Calculated properties

Calculations on a free-standing (100) slab of monoclinic (P21/c) Hf0.5Zr0.5O2 with 6 cation layers (alternating Hf and Zr planes, -3% biaxial strain, clean surfaces) with r2SCAN+rVV10 (remark: not checked against measurements; the k-mesh can miss a band edge) yield an ionization energy averaged over both surfaces of 7.56 eV, an Eea averaged over the two sides of 3.22 eV and a calculated band-gap energy (counting any surface states) of 4.35 eV.
With r2SCAN+rVV10, we obtain for a free-standing (112) slab of tetragonal (P42/nmc) HfO2 with 8 cation layers (O exchanged for NH on both surfaces at 1 per 36 Å² each, indexed to lattice parameters 3.6, 3.6 and 5.2 Å) (remark: not checked against measurements; it may have no barrier to the lower form; sensitive to the arrangement of H; only metastable; the k-mesh can miss a band edge) an ionization energy averaged over both surfaces of 5.75 eV, an Eea averaged over the two sides of 2.17 eV and a calculated band-gap energy (counting any surface states) of 3.58 eV.
Calculations on a free-standing (-101) slab of monoclinic (P21/c) ZrO2 with 3 cation layers (pristine surface) with one-shot HSE06 on r2SCAN+rVV10 orbitals and geometries (remark: not checked against measurements; the film left that phase as it relaxed, and what it became depends on the search; the k-mesh can miss a band edge) yield an ionization energy averaged over both surfaces of 7.86 eV, an Eea averaged over the two sides of 2.49 eV and a calculated band-gap energy (counting any surface states) of 5.37 eV.
With one-shot HSE06 on r2SCAN+rVV10 orbitals and geometries, we obtain for a free-standing (001) film of 6 cation layers cut from polar orthorhombic (Pca21) HfO2 (polar axis c, 1×2 cell, with 2 × (OH⁻ added on the positive face and H⁺ added on the negative face), doped with 2 Nd for Hf and 1 O vacancy per 52 Å² cell, dopants in the outermost cation layer at the polarization's negative face) (remark: not checked against measurements; sensitive to the arrangement of H; the k-mesh can miss a band edge; 4f levels left out) an IP of the P+ surface of 7.43 eV, an ionisation potential at the negatively polarised face of 6.06 eV, an electron affinity of the positive polar surface of 2.36 eV, an EA (negative polar face) of 0.99 eV and a calculated band-gap energy (counting any surface states) of 5.07 eV.
Calculations on a free-standing rutile (P42/mnm) SnO2(100) slab with 2 cation layers (pristine surface) with one-shot HSE06 on r2SCAN+rVV10 orbitals and geometries (remark: not checked against measurements; the k-mesh can miss a band edge) yield an ionization energy averaged over both surfaces of 9.18 eV.
Calculations on a freestanding (100)-oriented brookite (Pbca) TiO2 film 6 cation layers thick ((a, b, c) = (9.2, 5.4, 5.1) Å for indexing, 2:1 F-for-O exchange on both faces, 1 O replaced per face per 28 Å² cell) with r2SCAN+rVV10 (remark: the same calculation in HSE06 missed its lab check; the k-mesh can miss a band edge) yield an average bulk-referenced IP of the two surfaces of 8.71 eV.
With HSE06 on r2SCAN+rVV10 geometries, we obtain for a (001) slab in vacuum with 3 cation layers cleaved from bulk θ-Al2O3 (space group C2/m) (bare slab, Miller indices for a 11.8 × 2.9 × 5.6 Å cell) (remark: this method missed its lab check; the k-mesh can miss a band edge) an E_vac − E_VBM(bulk) on the side with the higher vacuum level of 9.16 eV and an ionisation energy I from bulk Ev at the face with lower E_vac of 8.51 eV.